LuScTaNbO8 (space group P2, No. 3), (010) biaxial strain, ε = +1.5% by DFT-PBEsol -> longest distance from Lu to its first shell of neighbours 2.288 Å, strain normal to the (010) plane -1.424 %
LuScSi2O7 (space group C2, No. 5), uniaxial strain ε = -2.25% along [100] by DFT-PBE -> longest distance from Lu to its first shell of neighbours 2.290 Å, mean transverse strain 0.752 %